DFT results

crystal; symmetry; case; method; remark; result
Ru2NbN3; P-3m1; -; optB88-vdW; doubtful: it includes the strain energy of another functional's geometry; formation energy -0.1 eV per atom
Sn2Pt3Se10; P-3m1; -; PBE+D3(BJ); -; formation energy -0.4 eV per atom
MgZn2O3; P3m1; keeping the CdZn2O3 lattice; DFT-PBE; -; hole mass (harmonic mean over directions) 0.755 m_e
Ba2Sr2V2O9; P63/m; -; PBE+U; -; "lattice constant a 5.834 Å; lattice constant c 16.51 Å"